{"formula": "Zr4SSe6Te", "sg": "P3m1", "xc": "rVV10", "bulk modulus [GPa]": 35}
{"formula": "sodium hexafluorotitanate (Na₂TiF₆)", "sg": "P3̄1m", "case": "keeping the Ag₂TiF₆ lattice", "xc": "PBEsol", "bulk modulus [GPa]": 24}